r2SCAN gives the (010) surface of Sc5SiS5 [C2/m] (ending in Sc5SiS5 over Sc5SiS5) an outer atoms move out from slab middle (Sc) of -0.14 Å and an outer atoms move out from slab middle (Si) of 0.20 Å.

HSE06 gives the (121) surface plane of orthorhombic Li3AuS2 [Ibam] (top layer a half layer of Au, then Li, from the bulk band edges) an electron affinity of 2.13 eV.